Computed values

## dissociation of adsorbed SiF2I into adsorbed SiFI and adsorbed F on the Si-terminated (021) surface of C49-TiSi2 (indexed with a < c < b)
harmonic transition-state theory on rev-vdW-DF2 results
remark: this method missed its lab check on barriers; a pose with a barely broken bond is lower
log10 kf(200 °C) in s⁻¹: 6.2
log10 kf(300 °C) in s⁻¹: 7.4
log10 kf(400 °C) in s⁻¹: 8.2

## Cu (Fm-3m), Cu vacancy
r²SCAN + dilute-defect thermodynamics with r²SCAN vibrations results
remark: this method missed its lab check on diffusion in compounds, but not in pure metals
base-10 logarithm of the equilibrium number of defects per lattice site at 400 °C: -8.3

## LaF3(0001), reaction LaCl* + F* + SiCl4(g) → LaCl2* + SiFCl3(g) at a top La atom (originally bonded to 9 F), 1.33 nm² cell
r²SCAN+rVV10 results
remark: not checked against measurements
energy change on ligand uptake: -0.68 eV

## HfO2 on GaN(0001), O atom (bonded to 1 Ga at 1.83 Å and 1 Hf at 1.94 Å with an angle of 161°; 1.0 Å into the amorphous HfO2 from the interface at the Ga face (0001) of GaN) in a stack
HSE06 ΔSCF results
remark: atoms' shifts narrowly missed their lab check; one small model of the interface
O 1s binding energy shift relative to the average inside the amorphous HfO2: -0.66 eV

## B2H6/TiN(100), clean surface, adsorbed without dissociation, 0.86/nm²
r²SCAN+rVV10 results
length of the shortest adsorbate-to-surface H-Ti bond: 2.25 angstrom
largest change in d(B–H) from the free to the adsorbed molecule: 0.014 angstrom

## an isolated pair of neutral N and Ta atoms, lowest electronic state found, classical scattering by the repulsive part of the potential, by centre-of-mass energy
scalar-relativistic MP2 results
remark: not checked against measurements; less sure, as one determinant describes the pair poorly
σm at 300 eV: 1.64 Å²
σm at 1000 eV: 0.847 Å²
σm at 3000 eV: 0.405 Å²

## CHNCHC* on Co/Si-terminated CoSi(100)
rev-vdW-DF2 results
Bader charge on the adsorbate (net): -2.38 e
ΔΦ_ads at an area of 1.17 nm² per adsorbate: -0.15 eV
harmonic ν_max of the adsorbate: 3031 cm-1

## deprotonation of [Ni(C6H5N3)(H2O)5]²⁺ in water to give [Ni(C6H4N3)(H2O)5]⁺ and H⁺, ligand, in any protonation state: benzotriazole
ωB97M-V/SMD//B3LYP-D4 with 12 explicit outer waters results
remark: this method missed its lab check; the method's mean absolute error on like measurements is 1.6 log units
−log Ka at 25 °C: 3.1
ΔrG° at 25 °C: 17.5 kJ mol⁻¹

## Ni-doped, O-deficient tetragonal HfO2 (P42/nmc) with Ni on 9.38% of cation sites and compensating vacancies on 4.69% of O sites, cell and ions relaxed to zero stress, single Hf29Ni3O61 SQS cell
HSE06 on r²SCAN+rVV10 geometries results
remark: the same calculation in r2SCAN+rVV10 missed its lab check; the tetragonal cell is distorted, and is tetragonal only on average
total energy relative to the ferroelectric orthorhombic phase (Pca21): -15.1 meV per formula unit

## product complex (PC) for the ligand exchange Co(CH2CHCH2)(CO)3(g) + SiH2Cl2(g) → CoCl(CO)3(g) + SiH2ClCH2CHCH2(g), total electron spin 0
ωB97X-D3(BJ) results
length of the Co–C bond that is cleaved in the reaction: 2.09 angstrom
Mayer bond order (MBO) of the Co–C bond cleaved during the reaction: 1.15
length of the Si–Cl bond that is cleaved in the reaction: 3.76 angstrom
Mayer bond order (MBO) of the Si–Cl bond cleaved during the reaction: 0.00
r(Co–Cl) for the bond made in the reaction: 2.26 angstrom
Mayer bond order for the cobalt–chlorine bond established in the course of the reaction: 0.89

## 3-atom Ir cluster on the bare AlN(10-10) surface, minimum-energy configuration found, non-reacted with the surface
PBEsol results
remark: the same calculation in r2SCAN+rVV10 missed its lab check
binding energy per atom relative to isolated adatoms (positive = bound): 1.47 eV
dissociation energy for loss of one atom as an isolated adatom: 2.42 eV
E_f/atom, referenced to the bulk metal: 2.39 eV
average binding energy per atom of the supported cluster, free-atom reference (positive = bound): 5.99 eV

## the aqueous equilibrium [La(H2O)9]³⁺ + NH2OH ⇌ [La(NH2OH)(H2O)7]³⁺ + 2 H2O, ligand, in any protonation state: hydroxylamine
PBE0-D3(BJ)/SMD//B3LYP-D4 with 12 explicit outer waters results
remark: the same calculation in ωB97M-V/SMD missed its lab check; the method's mean absolute error on like measurements is 2.2 log units
decadic logarithm of the complexation constant at 25 °C: 5.0

## polar orthorhombic Hf0.5Zr0.5O2 with Ce substituting for 6.25% of the cations, (001) film, +1% biaxial strain, Hf15Zr15Ce2O64 SQS cell, homogeneous polarization switching with polar and spacer layers interchanged
PBEsol results
remark: not checked against measurements
end-point energy difference of the switching path (final minus initial) at fixed dopant arrangement: -0.2 meV per formula unit
ferroelectric polarization Ps along c, half of the total reversal 2P_s: 48.3 μC cm⁻²

## H3PO4-aided attack of water that breaks the Ge–Ge bond of the Ge cluster model GeH2(GeH3)-GeH3 in the aqueous phase, 3 additional explicit water molecules, 1 M etchant, direct pathway without adduct formation
ωB97M-V/SMD//B3LYP-D4 results
remark: this method missed its lab check; ωB97M-V's barriers for Ge and SiGe are far above those from measured etch rates
effective activation Gibbs energy at 25 °C (maximum rise above the lowest preceding minimum, reactants included): 178.0 kJ mol⁻¹
decadic logarithm of the Eyring–Polanyi rate per bond in s⁻¹ at 25 °C with etchant at 1 mol dm⁻³: -18.4
common logarithm of the per-bond second-order rate constant k2 in L mol⁻¹ s⁻¹ (Eyring theory, 25 °C, infinite dilution): -18.4

## one Ta atom on a substrate-free 1H-WS2 single layer with an isolated S vacancy in the upper atomic plane of S
RPBE on r²SCAN+rVV10 geometries results
remark: not checked against measurements; from below, a trap on the path costs more to leave
through-layer migration barrier for an atom landing on the upper face, relative to its landing site: 3.85 eV
Ea for penetration of the sheet from below, from the landing site: 0.73 eV

## Heusler Pd2ScAl (Fm-3m), r2SCAN structure
r²SCAN with spin–orbit coupling results
remark: the lattice has imaginary phonons at 295 K in one or more functionals
areal ballistic conductance for transport normal to the (001) plane: 0.668 ×10¹⁵ S/m²
areal ballistic conductance for transport normal to the (110) plane: 0.771 ×10¹⁵ S/m²
areal ballistic conductance for transport normal to the (111) plane: 0.838 ×10¹⁵ S/m²